B3LYP-D4/C-PCM run on first transition state in the aqueous cleavage of the Zn-O bond of Zn(OH)(H2O)2-OZn(OH)(H2O)2 (a cluster model of an oxide of In, Ga, Zn or Sn, such as IGZO or ITO) by NH2OH (by its O), 3 further explicit waters, etchant at 1 mol/L, a path on which the metal first binds the new group; at this point: Zn-O forms finished: Zn–O distance to the leaving group = 1.978 Å, abs(ν_imag) = 90 1/cm, zinc–oxygen separation along the forming bond = 2.900 Å, angle between the incoming and leaving groups at the reaction center = 75 deg
B3LYP-D4/C-PCM run on the second intermediate in the aqueous cleavage of the Zn-O bond of Zn(OH)(H2O)2-OZn(OH)(H2O)2 (a cluster model of an oxide of In, Ga, Zn or Sn, such as IGZO or ITO) by oxalic acid, 3 further explicit waters, etchant at 1 mol/L, a path on which the metal first binds the new group; at this point: with the bond whole and a new group other than water on the metal finished: Zn–O distance to the leaving group = 2.054 Å
B3LYP-D4/C-PCM run on second intermediate in the aqueous cleavage of the Zn-O bond of Zn(OH)(H2O)2-OIn(OH)2(H2O) (a cluster model of an oxide of In, Ga, Zn or Sn, such as IGZO or ITO) by HF2⁻, 3 further explicit waters, etchant at 1 mol/L, a path on which the metal first binds the new group; at this point: with the bond whole and a new group other than water on the metal finished: Zn–O distance to the leaving group = 1.967 Å
PBE0-D3(BJ) run on gaseous Zn(tfac)2, tfac: trifluoroacetylacetonato finished: central-atom-to-ligand Zn-O distance = 1.939 Å, partial charge on the central Zn from IAO population analysis = 1.54 e, Bader charge of the central Zn atom = 1.40 e
PBE0-D3(BJ) run on gaseous Zn(OH)2 finished: central-atom-to-ligand Zn-O distance = 1.754 Å, partial charge on the central Zn from IAO population analysis = 1.43 e, Bader charge of the central Zn atom = 1.22 e
B3LYP-D4/C-PCM run on first intermediate in the aqueous cleavage of the Zn-O bond of Zn(OH)(H2O)2-OGa(OH)2(H2O) (a cluster model of an oxide of In, Ga, Zn or Sn, such as IGZO or ITO) by HF2⁻, 3 further explicit waters, etchant at 1 mol/L, a path on which the metal first binds the new group; at this point: with the bond whole and a new group other than water on the metal finished: Zn–O distance to the leaving group = 2.001 Å, new Zn–F bond length = 1.891 Å, new bond–leaving group bond angle = 116 deg
ωB97X-D3(BJ) run on gaseous Zn(OAc)2, name: bis(acetato)zinc finished: distance from central Zn to ligand O = 2.027 Å, min ∠O-Zn-O = 65 deg, widest O–Zn–O angle = 135 deg
B3LYP-D4/C-PCM run on first transition state in the aqueous cleavage of the Zn-O bond of Zn(OH)(H2O)2-OZn(OH)(H2O)2 (a cluster model of an oxide of In, Ga, Zn or Sn, such as IGZO or ITO) by H2PO4⁻, 3 further explicit waters, etchant at 1 mol/L, a path on which the metal first binds the new group; at this point: Zn-O forms finished: Zn–O distance to the leaving group = 1.966 Å, abs(ν_imag) = 56 1/cm, zinc–oxygen separation along the forming bond = 3.071 Å, angle between the incoming and leaving groups at the reaction center = 83 deg
B3LYP-D4/C-PCM run on first transition state in the aqueous cleavage of the Zn-O bond of Zn(OH)(H2O)2-OGa(OH)2(H2O) (a cluster model of an oxide of In, Ga, Zn or Sn, such as IGZO or ITO) by HCl, 3 further explicit waters, etchant at 1 mol/L, its parts already together, a path on which the metal first binds the new group; at this point: Zn-Cl forms finished: Zn–O distance to the leaving group = 1.976 Å, abs(ν_imag) = 62 1/cm, zinc–chlorine separation along the forming bond = 3.128 Å, angle between the incoming and leaving groups at the reaction center = 71 deg
B3LYP-D4/C-PCM run on the second transition state in the aqueous cleavage of the Zn-O bond of Zn(OH)(H2O)2-OGa(OH)2(H2O) (a cluster model of an oxide of In, Ga, Zn or Sn, such as IGZO or ITO) by HCl, 3 further explicit waters, etchant at 1 mol/L, its parts already together, a path on which the metal first binds the new group; at this point: Zn-O breaks finished: Zn–O distance to the leaving group = 2.608 Å, abs(ν_imag) = 84 1/cm
ωB97X-D3(BJ) run on gaseous Zn(O2CH)⁺, singlet, cation of: (formato)zinc finished: distance from central Zn to ligand O = 1.956 Å, O–Zn–O angle = 68 deg
B3LYP-D4/C-PCM run on second transition state in the aqueous cleavage of the Zn-O bond of Zn(OH)(H2O)2-OZn(OH)(H2O)2 (a cluster model of an oxide of In, Ga, Zn or Sn, such as IGZO or ITO) by two HF, 3 further explicit waters, etchant at 1 mol/L, its parts already together, a path on which the metal first binds the new group; at this point: H transfer finished: Zn–O distance to the leaving group = 1.999 Å, abs(ν_imag) = 507 1/cm
ωB97X-D3(BJ) run on gaseous Zn(OEt)⁺, singlet, cation of: ethoxozinc (remark: the ion is at best metastable) finished: Zn–O separation = 1.780 Å
B3LYP-D4/C-PCM run on intermediate in the aqueous cleavage of the Zn-O bond of Zn(OH)(H2O)2-OZn(OH)(H2O)2 (a cluster model of an oxide of In, Ga, Zn or Sn, such as IGZO or ITO) by acetic acid, 3 further explicit waters, etchant at 1 mol/L, a path on which the metal first binds the new group; at this point: with the bond whole and a new group other than water on the metal finished: Zn–O distance to the leaving group = 1.961 Å
B3LYP-D4/C-PCM run on first transition state in the aqueous cleavage of the Zn-O bond of Zn(OH)(H2O)2-OZn(OH)(H2O)2 (a cluster model of an oxide of In, Ga, Zn or Sn, such as IGZO or ITO) by HF with H3O⁺, 3 further explicit waters, etchant at 1 mol/L, its parts already together, a path on which the metal first binds the new group; at this point: Zn-F forms finished: Zn–O distance to the leaving group = 1.950 Å, abs(ν_imag) = 116 1/cm, zinc–fluorine separation along the forming bond = 2.559 Å, angle between the incoming and leaving groups at the reaction center = 89 deg
ωB97X-D3(BJ) run on gaseous Zn(OiPr), name: isopropoxozinc finished: Zn–O separation = 1.828 Å
B3LYP-D4/C-PCM run on second transition state in the aqueous cleavage of the Zn-O bond of Zn(OH)(H2O)2-OIn(OH)2(H2O) (a cluster model of an oxide of In, Ga, Zn or Sn, such as IGZO or ITO) by F⁻, 3 further explicit waters, etchant at 1 mol/L, a path on which the metal first binds the new group; at this point: Zn-O breaks finished: Zn–O distance to the leaving group = 2.862 Å, abs(ν_imag) = 89 1/cm
B3LYP-D4/C-PCM run on first intermediate in the aqueous cleavage of the Zn-O bond of Zn(OH)(H2O)2-OGa(OH)2(H2O) (a cluster model of an oxide of In, Ga, Zn or Sn, such as IGZO or ITO) by oxalic acid, 3 further explicit waters, etchant at 1 mol/L, a path on which the metal first binds the new group; at this point: with the bond whole and a new group other than water on the metal finished: Zn–O distance to the leaving group = 2.083 Å
B3LYP-D4/C-PCM run on third transition state in the aqueous cleavage of the Zn-O bond of Zn(OH)(H2O)2-OGa(OH)2(H2O) (a cluster model of an oxide of In, Ga, Zn or Sn, such as IGZO or ITO) by HF2⁻, 3 further explicit waters, etchant at 1 mol/L, a path on which the metal first binds the new group; at this point: Zn-O breaks finished: Zn–O distance to the leaving group = 2.640 Å, abs(ν_imag) = 96 1/cm
ωB97X-D3(BJ) run on gaseous Zn(OSiH3)⁻, singlet, anion of: (siloxo)zinc finished: Zn–O separation = 2.042 Å
B3LYP-D4/C-PCM run on intermediate in the aqueous cleavage of the Zn-O bond of Zn(OH)(H2O)2-OIn(OH)2(H2O) (a cluster model of an oxide of In, Ga, Zn or Sn, such as IGZO or ITO) by H3PO4, 3 further explicit waters, etchant at 1 mol/L, a path on which the metal first binds the new group; at this point: with the bond whole and a new group other than water on the metal finished: Zn–O distance to the leaving group = 1.963 Å